Li6O2(O2) [No. 12] by r2SCAN -> density 2.11 g/cm³, cohesive energy 3.85 eV/atom
TaV5C3 [No. 12], (111) surface by r2SCAN -> work function 4.27 eV
YSbS3 [Pnma], no spin by r2SCAN+rVV10 -> density 4.63 g/cm³, cohesive energy 4.57 eV/atom
K3SnTe3 [No. 12] by DD-r2SCANH with spin-orbit coupling -> excess of the least direct gap over the band gap by DD-r2SCANH 0.03 eV
FeSi-type AuBe, (201) surface by r2SCAN -> surface energy 1.30 J/m²
K2MnV2O7 [No. 113], (001) surface by r2SCAN+U -> ionization potential 3.52 eV
Rb3AsTeSeS2 [No. 14] by HSE06 -> volume 38.3 Å³ per atom
Fe2Ga2Te5 [No. 166] by r2SCAN -> energy of formation -0.18 eV per atom